Calculations on a (100)-oriented BaSrCu2S2F2 surface [#99] (outermost layer SrCuSF, subsurface BaCuSF, from the bulk band edges) with HSE06 yield a conduction band minimum below the vacuum level of 1.36 eV.
With r2SCAN, we obtain for the (001) surface of MgCuAs [P4/nmm] (ending in Mg over As, from the bulk band edges) a conduction band minimum below the vacuum level of 2.95 eV.
With HSE06, we obtain for a (110)-oriented Ag3PdF7 surface [#8] (outermost layer F, subsurface Ag, F and F, from the bulk band edges) a conduction band minimum below the vacuum level of 5.49 eV.
Calculations on a (05-54)-oriented Ba3GdInS6 surface [#167] (outermost layer S, subsurface S and S, from the bulk band edges) with r2SCAN+rVV10 yield a conduction band minimum below the vacuum level of 2.52 eV.
Calculations on the (001) surface of Cu3GaAl2Se6 [C2] (ending in CuGaSe2 over CuAlSe2 and CuGaSe2, from the bulk band edges) with HSE06 yield a conduction band minimum below the vacuum level of 3.86 eV.
With HSE06, we obtain for a (110)-oriented cubic perovskite CsHgF3 surface (outermost layer half a layer of F, subsurface CsHgF, from the bulk band edges) a conduction band minimum below the vacuum level of 5.24 eV.
With HSE06, we obtain for a (110)-oriented Ni2Te3O8 surface [#15] (outermost layer O, subsurface Ni, from the bulk band edges) a conduction band minimum below the vacuum level of 2.49 eV.
Calculations on a (110)-oriented MgGa2SiAs4 surface [#121] (outermost layer MgSiAs2, subsurface As, from the bulk band edges) with r2SCAN yield a conduction band minimum below the vacuum level of 3.96 eV.
Calculations on a (001)-oriented Zn3MnSe4 surface [#121] (outermost layer half a layer of Zn, subsurface 2 Se, from the bulk band edges) with HSE06 yield a conduction band minimum below the vacuum level of 3.51 eV.
Calculations on a (21-34)-oriented Gd3YO6 surface [#148] (outermost layer GdO2, subsurface Gd, from the bulk band edges) with HSE06 yield a conduction band minimum below the vacuum level of 0.32 eV.
Calculations on a (110)-oriented AgCu2PS4 surface [#31] (outermost layer AgS, subsurface CuS, from the bulk band edges) with HSE06 yield a conduction band minimum below the vacuum level of 3.23 eV.
With r2SCAN+U, we obtain for a (001)-oriented SrFeP2O7 surface [#14] (outermost layer O, subsurface Sr, from the bulk band edges) a conduction band minimum below the vacuum level of 2.02 eV.
With r2SCAN, we obtain for a (100)-oriented Ca5Ga6O14 surface [#36] (outermost layer CaGa2O4, subsurface 2 O, from the bulk band edges) a conduction band minimum below the vacuum level of 3.23 eV.
Calculations on a (10-1)-oriented Ba2Sb3 surface [#14] (outermost layer Sb, subsurface 4 Sb, from the bulk band edges) with r2SCAN+rVV10 yield a conduction band minimum below the vacuum level of 3.22 eV.
With r2SCAN, we obtain for a (100)-oriented RbNTeO3F4 surface [#2] (outermost layer O, subsurface O, half a layer of N2F4 and Rb, from the bulk band edges) a conduction band minimum below the vacuum level of 3.98 eV.
Calculations on a (20-1)-oriented BiIn2GaS6 surface [#11] (outermost layer S, subsurface BiS, from the bulk band edges) with r2SCAN+rVV10 yield a conduction band minimum below the vacuum level of 4.08 eV.
With r2SCAN+U, we obtain for a (10-1)-oriented AgVP2O7 surface [#14] (outermost layer O (out of PO), subsurface O, P (out of PO), O, O, P, 3 O, AgV, AgV, 3 O, P, O, O and PO, from the bulk band edges) a conduction band minimum below the vacuum level of 5.18 eV.
Calculations on the (100) surface of MgV2O6 [C2/c] (ending in O over O, V and O, from the bulk band edges) with r2SCAN yield a conduction band minimum below the vacuum level of 6.46 eV.
Calculations on the (10-12) surface of BaCa2Se3 [P-3m1] (ending in BaCa2Se3 over BaCa2Se3, from the bulk band edges) with HSE06 yield a conduction band minimum below the vacuum level of 2.27 eV.
With HSE06, we obtain for a (010) slab of Ni2P2O7 (nickel diphosphate) [#12] (outermost layer Ni, subsurface 2 O, from the bulk band edges) a conduction band minimum below the vacuum level of 2.62 eV.
With HSE06, we obtain for a (111)-oriented LaNiSb surface [#216] (outermost layer half a layer of La, subsurface Sb, from the bulk band edges) a conduction band minimum below the vacuum level of 1.43 eV.
Calculations on a (010)-oriented Mg3Se2S surface [#9] (outermost layer Mg2Se2, subsurface Mg2SeS, from the bulk band edges) with r2SCAN+rVV10 yield a conduction band minimum below the vacuum level of 3.14 eV.
With r2SCAN, we obtain for a (100)-oriented Ba5ZrN4F2 surface [#38] (outermost layer BaF2, subsurface Ba2N, from the bulk band edges) (remark: The ionisation energy lies outside the usual range, so it may be wrong) a conduction band minimum below the vacuum level of 0.39 eV.
Calculations on a (001)-oriented scheelite-type potassium perrhenate surface (outermost layer 2 O, subsurface KRe, from the bulk band edges) with r2SCAN yield a conduction band minimum below the vacuum level of 3.45 eV.
With HSE06, we obtain for a (110)-oriented VRuAs surface [#216] (outermost layer VRuAs, subsurface VRuAs, from the bulk band edges) a conduction band minimum below the vacuum level of 3.37 eV.
With HSE06, we obtain for a (11-20)-oriented ordered Mg0.5Zn0.5S surface [#156] (outermost layer MgZnS2, subsurface MgZnS2, from the bulk band edges) a conduction band minimum below the vacuum level of 3.20 eV.
With r2SCAN, we obtain for a (101)-oriented Cu2InGaS4 surface [#82] (outermost layer Cu, subsurface S, from the bulk band edges) a conduction band minimum below the vacuum level of 4.43 eV.
With r2SCAN, we obtain for the (100) surface of BiO2 [C2/c] (ending in half a plane of Bi over O, from the bulk band edges) a conduction band minimum below the vacuum level of 4.08 eV.
With HSE06, we obtain for the (001) surface of SrLa2RhO6 [P21/c] (ending in O over O and SrRh, from the bulk band edges) a conduction band minimum below the vacuum level of 2.15 eV.
With HSE06, we obtain for a (10-14)-oriented CaIn2HfO6 surface [#146] (outermost layer O, subsurface O and O, from the bulk band edges) a conduction band minimum below the vacuum level of 3.85 eV.
Calculations on a (100)-oriented monoclinic Gd2MoO6 surface (outermost layer O, subsurface O and Gd, from the bulk band edges) with r2SCAN yield a conduction band minimum below the vacuum level of 3.66 eV.
With HSE06, we obtain for a (100)-oriented NaPb2IO6 surface [#14] (outermost layer half a layer of Na, subsurface O, from the bulk band edges) a conduction band minimum below the vacuum level of 1.25 eV.